First-principles data

At the DFT (PBEsol) level, the barium copper hafnium selenide BaCu2HfSe4 (space group No. 23) shows a directionally averaged hole effective mass (harmonic mean) of 0.457 m₀.
At the DFT (PBEsol) level, ZrSrAsPO8 (space group No. 8) (remark: doubtful) shows a directionally averaged hole effective mass (harmonic mean) of 4.696 m₀.
According to r2SCAN meta-GGA, In4AlN5 (space group R3m) has a directionally averaged hole effective mass (harmonic mean) of 0.132 m₀.
At the DFT (PBEsol) level, the potassium scandium telluride KScTe2 (space group No. 164) shows a directionally averaged hole effective mass (harmonic mean) of 0.256 m₀, an isotropic shear modulus μ (Hill approximation) of 19.61 GPa, a VRH-averaged elastic modulus E of 49.18 GPa, an elastic stiffness c11 of 59.40 GPa and an elastic stiffness c12 of 21.44 GPa.